MgHgZnS₃ (C2, #5), substitutional Bi on the Hg site, substitution level 1/5 by r2SCAN -> a-axis lattice constant 5.625 angstrom, lattice parameter b 17.52 angstrom, unit cell dimension c 3.961 angstrom, average distance from the impurity site to the 4 nearest atoms 2.787 angstrom, per-atom volume change ΔV/V0 2.032 %
ScCo2Al (Pm-3m) by HSE06 -> computed bandgap energy 0.0 eV
Pt₃AgCu₂Al₂ (Pmmm, #47), substitutional Cd on the Cu site, substitution level 1/8 by r2SCAN -> electronic DOS in a window of about ±0.4 eV centered on the Fermi energy 0.263 states/eV per atom
Pt6AuSn (P4/mmm), Ga substituting for Au, 1 in 4 by HSE06 -> energy of substitution -2.5 eV
ZrMn₂B₂ (I4/mmm, #139) by PBEsol -> formation energy per atom -0.6 eV atom⁻¹
PdZn₃ (I4/mmm, #139), (100) surface plane, d_slab = 9.4 Å by PBEsol -> computed bandgap energy 0.0 eV
SrCu2SnSb2 (P-3m1), Te substituting for Sb, 1 in 8 by AM05 (remark: doubtful: it includes the strain energy of another functional's geometry) -> energy of substitution -0.2 eV
ScCr6Ge6 (P6/mmm), (10-11) surface, 11.5 Å film by PBEsol -> computed bandgap energy 0.0 eV